DFT results

We ran r2SCAN+rVV10 on the band of the bend of OH bonded to Al and Si (one mode per cell) at the reacting site after the step O-SiMe3* + Al2Me6 → O-Al2Me5* + SiMe4 (earlier: SiMe3(NMe2) binds at O-H and loses NMe2 as HNMe2) on hydroxylated α-cristobalite SiO2(101) (single silanols, 4.9 OH/nm²) (supercell cross-section 1.6 nm²) (remark: not checked against measurements; the product may have lower forms) and found that its infrared intensity per cell for polarization perpendicular to the surface is 98 km/mol.